Computed values

| Compound | Space group | System | Theory | Remark | Result |
|---|---|---|---|---|---|
| hydrogen-terminated silicon (110) surface with one H on each topmost atom | - | recoil ejection of H from the surface, outermost H coordinated to 1 Si of the surface, kicked straight out along the normal, lateral cell area 1.25 nm², 0 K | PBEsol on r²SCAN geometries | the same calculation in r2SCAN missed its lab check on differences between elements' cohesive energies | E_removal (neutral H to infinite separation, unrelaxed) 3.49 eV |
| gaseous CoCl2(NHMe2) | - | name: dichloro(dimethylamine)cobalt | ωB97M-V without VV10//ωB97X-D3(BJ) | not checked against measurements | mean static electronic polarizability volume α′ 13.4 Å^3 |
| the gas-phase dissociative ionization e⁻ + SiF3(NCO) → SiF2(NCO)⁺ + F + 2 e⁻ | - | - | PBE0-D3(BJ)//ωB97X-D3(BJ) | not checked against measurements | thermochemical threshold at 0 K 15.10 eV |
| amorphous ternary oxide containing indium and gallium in a mole ratio of 2 to 1 | - | In atom (bonded to 6 O; 3.73 Å from the defect) at an O vacancy (charge 0; the missing O was bonded to 4 In; nearest metals In at 1.9 Å, In at 2.1 Å, In at 2.2 Å, In at 2.6 Å and In at 3.6 Å) | HSE06 on r²SCAN geometries | such values missed their lab check, which had only other elements; a learned potential made the glass; it may ionize in a larger cell | quadrupole coupling constant C_Q of ¹¹⁵In -203 MHz |
| gaseous [ZnH(vinyl)]2 | - | - | PBE0-D3(BJ) | - | d(M···M), M = central atom 2.698 Å |
| HBr-adsorbed a-InGaZnO4 (7.7 HBr/nm², initially bare surface) | - | periodic surface cell, 1.16 nm² in area | r²SCAN+rVV10 | a rebuilt layer, which a real surface needn't reach; one patch of a glass that a learned potential made | Q_Bader (mean) of added H bound to 1 O 0.61 e; d(H-O), mean for added H bonded to 1 O 0.979 Å |
| dissociative (e,2e) reaction of gas-phase RuOF4 leading to neutral RuOF3 and the F⁺ ion | - | - | PBE0-D3(BJ)//ωB97X-D3(BJ) | not checked against measurements | thermochemical threshold at 0 K 20.25 eV |
| amorphous SiO2 film surface with an areal OH density of 4.1/nm² | - | reaction [C2H2N3]* + HfCp(NMe2)3 → NMe2* + [C2H2N3]Hf(C5H5)(NMe2)2 (HfCp(NMe2)3 = (cyclopentadienyl)tris(dimethylamido)hafnium) at a full inhibitor layer of 1,2,4-triazole (bound by triazole + OH* → C2H2N3* + H2O; 3.4 per nm²), 1.45 nm² supercell, gas pressure 10 Pa | transition-state theory on rev-vdW-DF2//r²SCAN+rVV10 | not checked against measurements; a higher saddle may lie on the way; an unconfirmed saddle; one patch of a glass that a learned potential made; the slab has a lower form; with estimated vibrations | activation energy of the reaction from the adsorbed state, from the local Arrhenius slope at 250 °C 0.41 eV; log10 k_fwd (k_fwd in s⁻¹, adsorbed reactant) at 250 °C 7.2; log10 of the reactive sticking coefficient at 250 °C -5.4 |
| 2H-AlN | - | Zn_Al, charge-state-specific ground-state geometry | DFT-r2SCAN | not checked against measurements | lowest eigenvalue of the elastic dipole tensor in charge state -1, with the Fermi level at the VBM (positive for lattice expansion) -0.5 eV; intermediate principal value of the force dipole tensor (elastic dipole, positive for dilation of the crystal) in the -1 charge state, EF at the valence band top 8.5 eV; maximum eigenvalue of the elastic dipole tensor Pij for q = -1 and EF = E_VBM (positive = expansive) 8.5 eV |
| non-crystalline In–Ga–Zn oxide with [In]:[Ga]:[Zn] = 2:1:1 | - | Ga atom (bonded to 4 O at 1.80 to 1.94 Å), sample 4, generated by quenching, no defect introduced | r²SCAN with semicore states | such values missed their lab check; a learned potential made the glass | ⁷¹Ga quadrupolar coupling constant C_Q -32.9 MHz |
| otherwise hydrogen-covered GaN(0001) surface | - | reaction GaH(g) + NH2* → NH(GaH2)* (insertion in a surface bond) at a surface Ga atom, H on 3 of every 4 surface atoms, including a neighbouring Ga, 1.05 nm² slab cell | RPBE//r²SCAN+rVV10 | not checked against measurements; the surface rearranged as it relaxed | reactant adsorption energy (negative if bound) -2.17 eV; overall reaction energy, from the separated reactants to the product -1.25 eV |
| Si-O bond cleavage in Si(OH)3-OH by HF in aqueous solution | - | no further explicit waters, etchant at 1 mol/L, associative path | LC-ωPBE-D3(BJ)/SMD//B3LYP-D4 | this method missed its lab check | ΔG of the reactant complex vs. separated reactants (25 °C) 6.5 kJ/mol; ΔG at 25 °C from the separated reactants to the first transition state (Si–F bond formation with hydrogen transfer) 96.1 kJ/mol; relative Gibbs energy of the intermediate adduct (25 °C, separated reactants taken as zero) 7.2 kJ/mol; ΔGPC relative to isolated reactants (T = 25 °C) -28.8 kJ/mol |
| rock salt-type GaN:Lu (33.3% of cations) | - | no applied stress, one SQS realization with cell contents Ga32Lu16N48 | DFT-r2SCAN | the same calculation in r2SCAN+rVV10 missed its lab check | energy relative to the wurtzite phase 458.4 meV per formula unit |
| bare Co(0001) | - | surface Co atom (bonded to H and 9 Co; level with the adsorbate-free surface's top heavy atom; one of 3 alike) beside reacted HBr (split into Br (on Co) and H (on Co)), coverage 1.19 per nm² | r²SCAN+rVV10 | other products may be lower | Co–H bond length 1.72 Å; shortest Co–Co bond 2.40 Å; upper end of the Co–Co bond-length range 2.50 Å |
| Cu | Fm-3m | in compression along [111], other stresses relaxed | DFT-r2SCAN | - | length of the most stretched Cu–Cu bond at 10% compressive strain 2.632 Å; length of the most stretched Cu–Cu bond at 12% compressive strain 2.666 Å |
| 3C-SiC | F-43m | Mo on Si's site, neutral, 2 unpaired electrons, 1e20 defects/cm³ | r²SCAN + T-matrix and Boltzmann transport | this method missed its lab check; leaves out scattering by the defect's spin or reorientation; may not be converged in the phonon mesh | κL at 200 K 298 W/(m·K); κL at 400 K 176 W/(m·K); κL at 600 K 126 W/(m·K) |